crystal, symmetry, system, method, result
Cd1 Cu1 O6 Pt2, Cmmm, temperature: 300, "Boltzmann equation in PET-MAD, on a structure that the potential relaxed and DFT didn't", "relative coherence contribution to the lattice thermal conductivity at 300 K (BTE, machine-learned potential) 0.62 %; τ_4ph⁻¹/τ_tot⁻¹ for heat-carrying phonons at T = 300 K (machine-learned potential, Boltzmann equation) 9.4 %; phonon mean free path at 50% cumulative lattice thermal conductivity at 300 K (BTE, machine-learning potential) 99.4 nm; κph(300 K) along a from Boltzmann transport with a machine-learned force field 25.87 W m-1 K-1; κ_lat along the b axis at 300 K from the phonon Boltzmann equation with a machine-learned potential 17.16 W m-1 K-1; lattice thermal conductivity κL in the c direction at 300 K from the phonon BTE with a machine learning interatomic potential 43.34 W m-1 K-1"
Ge1 O5 Ta1 Tl1, Pna21, -, HSE, calculated E_gap 4.92 eV
F7 P1 Si1(2 1 0) surface, P1, -, r2SCAN+rVV10, surface energy per unit area 0.11 J m⁻²
I2 La2 Te1, R-3m, -, r2SCAN+rVV10, "ħω_p,max − ħω_p,min 3.06 eV"
B1 C1 S2 Ti4, P-3m1, -, r²SCAN, net spin moment 0.00 Bohr magnetons per atom
Be1 Hf1 Si1, P63/mmc, spin-orbit: if heavy, "the Boltzmann equation for a metal (on r2SCAN's electron-phonon coupling, with PBEsol's spin-orbit correction)", "phonon-limited electrical resistivity at 300 K 20.41 μΩ-cm; lowest principal value of ρe-ph at 300 K from r2SCAN with any correction for spin-orbit interaction 17.50 μΩ-cm; ratio of worst-direction to best-direction resistivity in r2SCAN, after any SOC correction 1.27; electronic mean free path ℓ at T = 300 K from r²SCAN, with any spin–orbit coupling correction included 30.3 nm; Drude relaxation time at 300 K (r2SCAN, with any spin-orbit correction) 58.9 fs; r2SCAN resistivity of a square wire of width 8 nm at 300 K, including any spin-orbit correction 65.2 μΩ-cm"
C2 S3 Sc5, R-3m, -, r²SCAN, E_f -1.67 eV/atom
palladium dioxide, P-3m1, carriers: electrons, "PBEsol, with HSE06's band energies", acoustic phonon contribution to electron resistivity (to the nearest 5%) 45 %; conduction-band density-of-states mass from the HSE06 band structure 3.16 mₑ
Ba1 La1 N3 Nb2 O3, Pc, -, HSE, calculated E_gap 2.37 eV
LuGaO3, P63/mmc, (10-10) surface, r²SCAN, ionization energy 5.88 eV
O4 Pt1 Sn1, Cmmm, temperature: 300, "Boltzmann equation in PET-MAD, on a structure that the potential relaxed and DFT didn't", "relative coherence contribution to the lattice thermal conductivity at 300 K (BTE, machine-learned potential) 1.04 %; τ_4ph⁻¹/τ_tot⁻¹ for heat-carrying phonons at T = 300 K (machine-learned potential, Boltzmann equation) 14.3 %; phonon mean free path at 50% cumulative lattice thermal conductivity at 300 K (BTE, machine-learning potential) 34.5 nm; κph(300 K) along a from Boltzmann transport with a machine-learned force field 13.86 W m-1 K-1; κ_lat along the b axis at 300 K from the phonon Boltzmann equation with a machine-learned potential 15.83 W m-1 K-1; lattice thermal conductivity κL in the c direction at 300 K from the phonon BTE with a machine learning interatomic potential 34.84 W m-1 K-1"
As4 Ga2 Mg1 Si1, I-4, "wavelength: 670, thickness: 2500, diameter: 30, bias: 5, gap: HSE06, bands: semilocal", "HSE06, with r2SCAN's spin-orbit correction", calculated bandgap of the photodiode absorber 1.25 eV